Computed values

MgO2 (Pa-3, cubic), -1.5% (001) biaxial strain by DFT (PBEsol) => lowest optical phonon at the zone centre (negative if imaginary) 212.3 cm⁻¹
Ba2AuP (Fm-3m, cubic) by mBJ => computed smallest direct gap 1.317 eV
Mo3Rh (Immm, orthorhombic) by r2SCAN meta-GGA => formation energy 0.10 eV/atom
LaGaO2S (P4mm) by SevenNet-l3i5+D3(BJ) (machine-learned potential) => shear modulus (Hill average) 41.96 GPa, Young's modulus (Hill average) 109.4 GPa, elastic constant C11 156.5 GPa, elastic constant C12 90.94 GPa, elastic constant C13 58.14 GPa, elastic constant C33 125.2 GPa
SrPdIrGe2 (I-4m2) by PET-OMat-S (machine-learned potential) => bulk modulus 71 GPa
half-Heusler TiIrAs (F-43m, cubic), under 2 GPa pressure by vdW-DF-cx => lowest optical phonon at the zone centre (negative if imaginary) 208.9 cm⁻¹
K2CaCd2Te4 (C2/m) by r2SCAN+SOC (remark: doubtful: it includes the strain energy of another functional's geometry) => formation energy -1.12 eV/atom
TiV2WN4 (P3m1, trigonal), same cell size and shape as TiTa2WN4 by r2SCAN+SOC => density of states within about 0.2 eV of the Fermi level 0.294 states/eV per atom
Zr4NiGa (I422) by DFT (PBEsol) => resistivity times mean free path, ρλ (in the basal plane) 20.10 10⁻¹⁶ Ω m², resistivity times mean free path, ρλ (along c) 12.39 10⁻¹⁶ Ω m², Poisson's ratio (Hill average) 0.407, longitudinal speed of sound in a polycrystal 4.585 km/s, transverse speed of sound in a polycrystal 1.817 km/s, elastic Debye temperature 231.1 K
Cd4S2SeTe (Amm2, orthorhombic) by vdW-DF-C09 => elastic Debye temperature 157.7 K
orthorhombic perovskite LaGaO3 by HSE06 hybrid DFT => computed band gap 5.54 eV; vs experiment: band gap 4.4 eV (orthorhombic perovskite)
B2NP (I-42d, tetragonal), +1% axial strain in the [100] direction by r2SCAN meta-GGA (remark: without LO-TO splitting) => highest zone-center phonon frequency 926 cm-1
InGa3PSb2As (Pmm2, orthorhombic), -1% axial strain in the [001] direction by HSE06 hybrid DFT => volume 26.4 Å³/atom
TiZrInGa (P4mm, tetragonal) by r2SCAN meta-GGA => volume 18.7 Å³/atom
CdAlSbSe (R3m, rhombohedral), -2% (0001) biaxial strain by GW (G0W0@HSE06) => computed smallest direct gap 1.534 eV
FeTaO4 (I-4m2, tetragonal) by PBEsol+SOC => net magnetic moment 0.00 μB/atom